Simulation summary

| Compound | Case | Theory | Remark | Result |
|---|---|---|---|---|
| the reaction CH2CO* → CH2C* + O* on W(110) | - | r2SCAN+rVV10//rev-vdW-DF2 | not checked against measurements | reaction energy (each species adsorbed separately) -1.88 eV |
| a-InGaZnO (In:Ga:Zn = 2:1:2) | O atom (bonded to 2 In and 2 Zn; 2.79 Å from the defect) at an O vacancy (charge +2; the missing O was bonded to 1 Ga and 3 Zn; nearest metals Ga at 2.1 Å, Zn at 2.2 Å, Zn at 2.3 Å, Zn at 2.7 Å and Zn at 3.2 Å) | r²SCAN | such values missed their lab check; a learned potential made the glass; includes a lasting rearrangement of the glass | quadrupole coupling C_Q of ¹⁷O -1.15 MHz; field-gradient asymmetry η 0.80 |
| atomic Br adsorbed on Si-terminated C54-TiSi2(111) | - | rev-vdW-DF2 | this method missed its lab check | adsorption energy (negative if bound) -2.87 eV; formation energy (against HBr(g) and H2(g)) -1.18 eV |
| monoclinic (P21/c) Hf0.5Zr0.5O2 with Sc on 12.5% of the cation sites and compensating vacancies on 3.12% of the O sites | clamped to the polar phase's (001) plane at 0% biaxial strain, in its own lowest orientation, one quasi-random Hf14Zr14Sc4O62 cell | PBEsol | not checked against measurements | calculated band gap (counting any defect levels) 3.54 eV |
| Ga vacancy with added H near the interface of amorphous SiO2 on amorphous InGaZnO4 (model 2) | 2.4 Å into the amorphous InGaZnO4 from interface 1 | HSE06 | one site in one model; a metastable level; includes a wider rearrangement of the stack; its depth differs with its charge; this method missed its lab check | transition level above valence band of amorphous InGaZnO4 (-1/-2) 1.34 eV |
| amorphous SiO2 with 4.1 OH per nm² | reaction [C2H3O2]* + Mo(NMe2)4 → NMe2* + [C2H3O2]Mo(NMe2)3 (Mo(NMe2)4 = tetrakis(dimethylamido)molybdenum) at a full inhibitor layer of acetic acid (bound by AcOH + OH* → C2H3O2* + H2O; 3.4 per nm²), 1.45 nm² cell | HSE06-D3(BJ)//r2SCAN+rVV10 | not checked against measurements; one patch of a glass that a learned potential made; the slab has a lower form | reaction energy (from the separated reactants to the adsorbed products) -0.86 eV; reaction energy (from the separated reactants to the separated products) 0.09 eV |
| clean Si(001)-(2×1) surface | band of the bend of GeH bonded to three Si (2 modes per cell) at the reacting site after the step SiH4(g) → SiH3* + H* (at neighbouring atoms of two dimers in one row (bare Ge and bare Ge)), 2.4 nm² cell | rev-vdW-DF2 | the product may have lower forms | harmonic wavenumber (intensity-weighted mean) 544 cm-1 |
| an isolated pair of neutral B and Cr atoms | lowest electronic state found, spin-unrestricted | scalar-relativistic r2SCAN | - | net number of unpaired spins (0.35 Å apart) 1; net number of unpaired spins (0.4 Å apart) 1; net number of unpaired spins (0.45 Å apart) 1; net number of unpaired spins (0.5 Å apart) 1; net number of unpaired spins (0.6 Å apart) 3; net number of unpaired spins (0.7 Å apart) 3 |